oxygen–nitrogen-vacancy complex in the vicinity of the Si(001)–Si$_{3}$N$_{4}$ interface, at a depth of 0.3 Å in amorphous Si$_{3}$N$_{4}$ from interface 1
functional: HSE06 hybrid DFT
remark: one site in one model; the defect moves or rebonds away from this site; this method missed its lab check
isotropic Si-29 hyperfine coupling of the atom with the most spin (charge state 0): -385.8 MHz